Q: What does r2SCAN+rVV10 give for Mo3BaTe3 (P63/m)?
A: The shear modulus is 32.9 GPa, the Young's modulus is 82.7 GPa, the lateral contraction ratio ν is 0.26, the density ρ is 7.39 g cm⁻³, the B is 52.5 GPa and the AU is 1.2.